First-principles data

| Compound | Symmetry | System | measured | Functional | Calculated band gap [eV] |
|---|---|---|---|---|---|
| Ga$_5$Al$_3$TeSe$_7$ | P3m1, No. 156 | biaxially strained by -0.75% in the (0001) plane | - | LC-ωPBE | 5.37 |
| CoNiAs | P-62m, No. 189 | - | - | OFR2 | 0.00 |
| Pb$_4$Cd$_2$O$_4$BrCl$_3$ | P1, No. 1 | +1.5% biaxial (010) strain at constant perpendicular cell length | - | HSE06 hybrid DFT | 3.29 |
| bismuthinite (Bi2S3) | Pnma | - | band gap = 1.3 eV (298 K) | r²SCAN+D3(BJ) | 1.64 |
| Rh$_3$Zn$_2$As | P-3m1, No. 164 | - | - | PBEsol+SOC | 0.00 |
| HfAu$_4$Hg | C2/m, No. 12 | - | - | DFT (PBEsol) | 0.00 |
| HfScIr2 | Fm-3m | - | - | HSE03 | 0.00 |
| NpRh2Ge2 | I4/mmm | +4.5% uniaxial strain along [001] | - | HSE06 hybrid DFT | 0.00 |
| Pb$_2$AlTaO$_6$ | Fm-3m, No. 225 | - | - | HSE06 hybrid DFT | 3.78 |
| Ta3Cr3C2N4 | P3m1 | - | - | TPSS | 0.00 |
| C$_4$H$_2$N$_4$S$_4$ | C2/c, No. 15 | at p = 1.5 GPa | - | DFT-LDA | 2.81 |
| Rb$_3$TaTe$_4$ | I-43m, No. 217 | biaxially strained by +3.6% in the (001) plane | - | r2SCAN meta-GGA | 1.67 |
| YFeC2 | Amm2 | - | - | HSE06 hybrid DFT | 0.00 |
| InAs | P-6m2, No. 187 | - | InAs (F-43m): band gap = 0.35 eV (bulk) | HSE06 hybrid DFT | 0.00 |
| Ta$_4$Ir$_5$Bi$_5$ | I-4, No. 82 | lattice fixed to that of Ta$_4$Ir$_5$Sb$_5$ | - | r2SCAN meta-GGA | 0.89 |
| SrMgCr$_2$O$_8$ | I-4m2, No. 119 | - | - | CAM-B3LYP+SOC | 6.99 |